Computed values

Task: estimate the RPBE//rev-vdW-DF2 result for CH<sub>3</sub>C(O)CC(CH<sub>3</sub>)O* → CH<sub>3</sub>CCC(CH<sub>3</sub>)O* + O* on Ru/Si-terminated RuSi(110) with the CsCl structure.
Answer: energy barrier for the surface reaction from the adsorbed initial state 1.62 eV

Q: What does PBEsol on HSE06 geometries give for Al on the Hf site neighboring the F interstitial in monoclinic HfO<sub>2</sub> (P2<sub>1</sub>/c, no. 14) (charge -1, spin 1/2, about C1 symmetry, nucleus: Hf with 7 O at 2.06 to 2.36 Å and 1 F at 2.20 Å, 2.24 Å from the atom with the most spin) (remark: this charge is never the stable one)?
A: The atomic spin population (Voronoi partitioning) is 0.000 electrons.

Q: What does PBEsol on HSE06 geometries give for a vacancy of Al in α-Al2O3 (R-3c) (charge -2, spin 1/2, about C1 symmetry, nucleus: O with 3 Al at 1.77 to 1.84 Å, 2.7 Å from the atom with the most spin)?
A: The isotropic ¹⁷O HFCC is -2.86 MHz, the anisotropic ¹⁷O hyperfine coupling constant b (A∥ = a + 2b) is -5.77 MHz, the ¹⁷O nuclear quadrupole coupling e²Qq/h is 3.52 MHz and the atomic spin population (Voronoi partitioning) is 0.043 electrons.

Task: estimate the PBE0-D3(BJ) result for the gas-phase reaction Sn(vinyl)Cl3 → SnHCl3 + C2H2 (remark: not checked against measurements).
Answer: ΔH<sub>rxn</sub> at 298 K 191.3 kJ/mol and ΔS of reaction at T = 298 K and p = 1 bar 135 J/(mol K)

Task: estimate the transition-state theory on rev-vdW-DF2//r²SCAN+rVV10 result for the reaction O-H* + Ru(C6H6)(chd) → O-Ru(chd)(C6H6·H)* (Ru(C6H6)(chd) = (benzene)(1,3-cyclohexadiene)ruthenium) on SiOCH, modeled as methylated amorphous SiO<sub>2</sub> with 2.8 Si-CH<sub>3</sub> and 1.4 OH per nm² (1.45 nm² supercell, gas pressure 10 Pa) (remark: this method missed its lab check on sticking probabilities; a higher saddle may lie on the way; a lower path may exist; one patch of a glass that a learned potential made; the slab may have a lower form; with estimated vibrations).
Answer: log10 k<sub>fwd</sub> (k<sub>fwd</sub> in s⁻¹, adsorbed reactant) at 250 °C -1.8

Task: estimate the transition-state theory on rev-vdW-DF2//r²SCAN+rVV10 result for the reaction Hf(NMe2)4 → C8H23HfN4* + H* (by C-H scission; Hf(NMe2)4 = tetrakis(dimethylamido)hafnium) at a full inhibitor layer of chlorotrimethylsilane (bound by SiMe3Cl → SiC3H8Cl* + ½ H2; 1.9 per nm²), less one molecule per cell, on bare Ru(0001) (1.57 nm² cell, gas at 10 Pa) (remark: not checked against measurements; the inhibitors move aside, over an unknown barrier; the reference layer relaxed to a lower form; with estimated vibrations).
Answer: log10 of the site-normalised net rate (s⁻¹) at 150 °C, parallel reactions not considered 4.1, log10 of the site-normalised net rate (s⁻¹) at 250 °C, parallel reactions not considered 4.1 and log10 of the site-normalised net rate (s⁻¹) at 350 °C, parallel reactions not considered 4.0

Task: estimate the one-shot HSE06 on r²SCAN+rVV10 orbitals and geometries result for a free-standing (011) film of 8 cation layers cut from polar orthorhombic (Pca21) Hf0.5Zr0.5O2 (polar axis c, Hf and Zr in alternate planes, at -3% biaxial strain, bare, faces named by its polarization as cut) (remark: not checked against measurements; the film left that phase as it relaxed, and what it became depends on the search; the k-mesh can miss a band edge).
Answer: IE (positive polar face) 6.70 eV, ionization potential of the negatively polarized surface 6.70 eV, electron affinity (EA) on the face with positive polarisation charge 1.60 eV, χ (P⁻ surface) 1.60 eV and calculated energy band gap (counting any surface states) 5.1 eV

Task: estimate the r2SCAN meta-GGA result for a single C atom inserted into amorphous TaN (in one cell, at the highest saddle of the easiest endless path, with nearby atoms N 1.87, Ta 2.04, Ta 2.05, Ta 2.20 Å away) (remark: a learned potential made the glass).
Answer: imaginary vibrational frequency of C in the fixed host (lowest of three modes) 393 cm⁻¹, median of the three carbon vibration frequencies in the frozen-host approximation 455 cm-1 and highest of the three C vibrational frequencies with host atoms fixed 821 cm-1

Q: What does r2SCAN meta-GGA give for an O vacancy in a stack of amorphous HfO<sub>2</sub> sandwiched between TaN(001) electrodes (interface 1, 2.1 Å from the electrode's outermost plane, site bonded to 3 Hf and 1 Ta, 8.0×10¹³ /cm²) (remark: one site in one model)?
A: The electrons donated by the defect to the electrode (Bader) is 0.40 and the shortest cross-vacancy Hf-Hf distance is 3.26 angstrom.

Q: What does r²SCAN+rVV10 give for the removal of one surface atom as H2O(g) on fluorinated TiO<sub>2</sub>(110) (rutile, rearranged, with terminal F and μ-F) + 5.2 adsorbed HF per nm² (surface unit cell of 1.15 nm²) (remark: not checked against measurements; a rebuilt layer, which a real surface needn't reach; an upper bound; sensitive to the slab's thickness)?
A: The removal energy at the easiest site found, with any ligands taken from the surface is 1.36 eV.

Task: estimate the harmonic transition-state theory on r²SCAN+rVV10//rev-vdW-DF2 result for the elementary step CH<sub>3</sub>N* → CH<sub>3</sub>* + N* on the Si-terminated (011) surface of IrSi (axes b < a < c) (remark: the same calculation in rev-vdW-DF2 missed its lab check on barriers).
Answer: log10(k<sub>1</sub>/s⁻¹), forward step, T = 200 °C -9.7, log10(k<sub>1</sub>/s⁻¹), forward step, T = 300 °C -5.7, log10(k<sub>1</sub>/s⁻¹), forward step, T = 400 °C -2.9 and log10 k<sub>b</sub> (s⁻¹ per site, unit coverages) at 300 °C -6.0

Task: estimate the LAK on r²SCAN geometries result for an H atom (neighbours In at 1.86 Å (which has 4 O), In at 2.19 Å (5 O); nearest O at 2.47 and 2.50 Å) at interstitial H (charge -1; as H on metal; nearest metals In at 1.9 Å, In at 2.2 Å, Ga at 2.6 Å, Ga at 2.6 Å and Zn at 2.8 Å) in amorphous InGaZnO<sub>4</sub> (remark: such values missed their lab check, which had only other elements; a learned potential made the glass; usually not the lowest form at this charge).
Answer: ²H QCC (C_Q) 0.034 MHz and quadrupolar asymmetry 0.34

Task: estimate the r²SCAN+rVV10 result for the reaction Si-N + H2O → Si-OH + H-N of one molecule with one Si-N bond in hydrogenated amorphous silicon carbonitride (a-SiCN:H, 39 at.% H, Si<sub>36</sub>N<sub>22</sub>C<sub>28</sub>H<sub>54</sub> cell) (lowest of all such bonds tested) (remark: barely checked against measurements; the glass is a bond-switching model; probably about 0.2 eV too low, to judge by coupled cluster on molecules).
Answer: barrier height ΔE‡ relative to the infinitely separated molecule and glass 0.35 eV

Task: estimate the RPBE result for a regular Al-Sn bond near the interface of amorphous Al2O3 on SnO(001) (0.7 Å into the SnO from interface 1, total charge 0, reaction: Al-Sn + H2 → Al-H + H-Sn) (remark: one path at one site in one model; the reactants have a lower arrangement; not checked against measurements).
Answer: barrier for the forward reaction 2.80 eV and ΔE = E<sub>final</sub> − E<sub>initial</sub> 2.73 eV

Q: What does r²SCAN+rVV10 give for a silicon dangling bond back-bonded to three nitrogen atoms near the interface of Si<sub>3</sub>N<sub>4</sub> on polar Al<sub>0.25</sub>Ga<sub>0.75</sub>N faces (1.0 Å into the amorphous Si3N4 from interface 2, the N face, (000-1), of Al0.25Ga0.75N against Si3N4, total charge 0, reaction: Si• + H2 → Si-H + H) (remark: one path at one site in one model; not checked against measurements)?
A: The barrier for the forward reaction is 0.57 eV.

Task: estimate the r²SCAN+rVV10 result for cubic zinc-blende Al<sub>0.67</sub>Sc<sub>0.33</sub>N with 2.08% of the cations substituted by Y (fully relaxed, single Al<sub>31</sub>Sc<sub>16</sub>YN<sub>48</sub> SQS).
Answer: average AIM (Bader) charge of Al 2.48 e, average AIM (Bader) charge of Sc 1.86 e, average AIM (Bader) charge of Y 1.93 e and average AIM (Bader) charge of N -2.26 e

Q: What does r²SCAN+rVV10//rev-vdW-DF2 give for the reaction C2* → 2 C* on Si-terminated PtSi(011) (axes b < a < c) (remark: the same calculation in rev-vdW-DF2 missed its lab check; the surface itself rearranges)?
A: The energy barrier for the surface reaction from the adsorbed initial state is 2.83 eV.

Q: What does BEEF-vdW on rev-vdW-DF2 geometries give for an ordered monolayer of the carboxylic acid C13H10O2 (R-COOH → RCOO* + ½ H2, R = biphenyl-4-yl) on bare TiN(100) surface (3.2 molecules per square nanometre, with 2 in the computational cell) (remark: not checked against measurements)?
A: The per-molecule reaction energy ΔE<sub>r</sub> (from the uncoated surface and gaseous reactant, ΔE<sub>r</sub> < 0 favorable) is -2.50 eV and the Φ<sub>bare</sub> is 3.15 eV.

Task: estimate the scalar-relativistic Hartree-Fock result for an isolated pair of neutral Ne and Nb atoms (lowest electronic state found, head-on collision, by centre-of-mass energy) (remark: not checked against measurements).
Answer: minimum internuclear distance at a collision energy of 1000 eV 0.4713 angstrom and minimum internuclear distance at a collision energy of 3000 eV 0.3074 angstrom

Q: What does RPBE//rev-vdW-DF2 give for the reaction cyclo[CCCH(O)CCHCH]* → CCHCHCCCHO* on Mo(111) (remark: not checked against measurements)?
A: The ΔE<sub>rxn</sub> (species adsorbed separately) is -1.21 eV.

Q: What does ωB97M-V/SMD//B3LYP-D4 with no outer waters give for the aqueous conversion of [Ce(OH)2(H2O)5]⁺ (distorted capped trigonal prismatic, doublet) to [Ce(OH)2(H2O)4]⁺ (octahedral, doublet) (balanced with H2O(l)) (remark: not checked against measurements)?
A: The ΔG°(25 °C) is -2.8 kJ/mol.

Q: What does PBE0-D3(BJ) on r²SCAN+rVV10 geometries give for the reaction Si-O + NH3 → Si-NH2 + H-O of one molecule with one Si-O bond in BPSG with an atomic ratio B:P:Si = 3:2:14 (modeled as Si<sub>28</sub>B<sub>6</sub>P<sub>4</sub>O<sub>75</sub>) (cleavage of one 1.66 Å bond chosen for a low-lying transition state, between an attacked Si bonded to 4 O and a leaving O bonded to 1 P and 1 Si with a bond angle of 123°) (remark: the glass is a bond-switching model)?
A: The calculated E<sub>g</sub>(Γ) before the molecule arrives is 7.81 eV, the calculated Γ-point band gap of the supercell in the pre-reaction complex is 7.75 eV, the calculated gamma-point energy gap of the simulation cell at the TS geometry is 7.50 eV and the calculated Γ-point band gap of the product supercell is 6.96 eV.

Q: What does r²SCAN+rVV10 give for ClF<sub>3</sub> on H-terminated Si(111), all top-layer Si dangling bonds capped by H (non-dissociative adsorption, θ = 0.87 nm⁻²) (remark: at best metastable, as a reacted form is lower in r2SCAN+rVV10)?
A: The net Bader charge of the adsorbate is -0.23 e and the ΔE<sub>vac</sub> on adsorption is 0.62 eV.

Q: What does HSE06 on r²SCAN geometries give for a Zn atom (bonded to 4 O; 3.70 Å from the defect) at an O vacancy (charge 0; the missing O was bonded to 2 In and 1 Zn; nearest metals Zn at 1.6 Å, In at 1.9 Å, In at 2.3 Å, Zn at 2.7 Å and Zn at 3.1 Å) in amorphous indium-zinc oxide (1:3 In:Zn) (remark: such values missed their lab check; a learned potential made the glass; it may ionize in a larger cell; the sign means little, as η is near 1)?
A: The nuclear quadrupole coupling constant C_Q of ⁶⁷Zn is -14.4 MHz.

Task: estimate the ωB97M-V//ωB97X-D3(BJ) result for gaseous Ta(CF3)F3 (name: trifluoro(trifluoromethyl)tantalum) (remark: not checked against measurements).
Answer: AIE (cation rearranges) 6.69 eV

Task: estimate the r²SCAN-D4//ωB97X-D3(BJ) result for the gas-phase dissociative ionization e⁻ + MoCl4(NCMe)2 → MoCl4(NCMe)⁺ + MeCN + 2 e⁻ (NCMe: acetonitrile) (remark: not checked against measurements).
Answer: E<sub>th</sub> (thermochemical, 0 K) 8.42 eV

Task: estimate the r²SCAN-D4//ωB97X-D3(BJ) result for the reaction CrO<sub>2</sub>Cl(NH<sub>2</sub>)(g) + e⁻ → CrOCl(NH<sub>2</sub>)(g) + O⁻(g) (remark: not checked against measurements; the double hybrid and the other functionals disagree).
Answer: E<sub>th</sub> (thermochemical, 0 K) 3.68 eV

Task: estimate the ωB97M-V//ωB97X-D3(BJ) result for the gas-phase dissociation AlO2⁺ (rearranged) → AlO + O⁺ (remark: not checked against measurements; a ground state's spin is unsure; spin-contaminated).
Answer: 0 K dissociation energy 7.47 eV

Task: estimate the transition-state theory on r²SCAN+rVV10 result for one Cl2 molecule in organosilicate glass (SiCOH) with one methyl group to three Si (modelled as Si30C10O55H30) (at one cell's bottleneck, centred 0.96 Å from the nearest atom of the undisturbed glass, closest contact Cl to H 2.58 Å) (remark: not checked against measurements; the glass is a bond-switching model; a lower path may be missing; uncertain by an order of magnitude or more; a real film may be far more permeable).
Answer: base-10 logarithm of the gas permeability of that cell in mol/(m·s·Pa) at 200 °C in the dilute limit -20.5 and base-10 logarithm of the gas permeability of that cell in mol/(m·s·Pa) at 400 °C in the dilute limit -19.0

Q: What does r²SCAN with semicore states give for an In atom (bonded to 5 O at 2.04 to 2.17 Å) in amorphous In-Ga-Zn oxide (In:Ga:Zn = 4:2:3) (defect-free, quenched sample 6) (remark: such values missed their lab check, which had only other elements; a learned potential made the glass)?
A: The ¹¹⁵In quadrupolar coupling constant C_Q is -133 MHz.

Q: What does scalar-relativistic r²SCAN give for an isolated neutral Sb–Tl atom pair (lowest state identified, atoms colliding head-on, vs. initial relative kinetic energy) (remark: not checked against measurements; lacks spin-orbit coupling, which matters here)?
A: The minimum internuclear distance at a collision energy of 1 eV is 2.178 angstrom, the minimum internuclear distance at a collision energy of 3 eV is 2.036 angstrom, the minimum internuclear distance at a collision energy of 10 eV is 1.809 angstrom, the minimum internuclear distance at a collision energy of 30 eV is 1.565 angstrom and the minimum internuclear distance at a collision energy of 100 eV is 1.286 angstrom.

Q: What does ωB97M-V//ωB97X-D3(BJ) give for the gas-phase dissociation Zr(MeCp)Me⁺ → ZrMe + MeCp⁺ (remark: not checked against measurements; a ground state's spin is unsure)?
A: The 0 K dissociation energy is 6.83 eV.